{"formula": "monoclinic ZrTiPSe2", "sg": "P2/m", "xc": "MACE-MPA-0 (machine-learned potential)", "remark": "doubtful: it includes the strain energy of another functional's geometry", "formation energy referenced to the R-3m phases of Ti2PSe2 and Zr2PSe2 [meV/atom]": 14.70}